r²SCAN predicts that barium on the potassium site (14-fold site) in PdK₅O₂I (space group P4/mmm) (1 in 20) (remark: doubtful) has a substitutional energy of -0.62 eV.
r²SCAN gives iron on the copper site in CuCo₂Hf₃ (space group P4/mmm) (1 in 4) (remark: doubtful: the cells may be in different spin or electronic states, so their differences needn't come from the stated change) a substitutional energy of -2.59 eV.
HSE06 predicts that platinum on the nickel site (site 3 of 3) in Ni₅Mo (space group Cmmm) (1 in 30) has a substitutional energy of -0.77 eV.
r²SCAN predicts that oxygen on the phosphorus site (3-fold site) in NiVP (space group P6̄2m) (1 in 9) has a substitutional energy of 1.43 eV.
mBEEF gives Mg substituting for Si in ZrSiO4 (space group I41/amd) (1 in 6) a substitutional energy of 7.51 eV.
BEEF-vdW gives Pb substituting for In in YTl2InBr6 (space group R3) (1 in 4) (remark: doubtful: it includes the strain energy of another functional's geometry) a substitutional energy of 1.20 eV.
SevenNet-l3i5 (machine-learned potential) predicts that Ca substituting for Sn in α-PbO2-type SnO2 (space group Pbcn) (1 in 8) has a substitutional energy of 1.10 eV.
HSE06 predicts that Mo substituting for Ti in Ti2GaN (space group P63/mmc) (1 in 16) has a substitutional energy of 1.97 eV.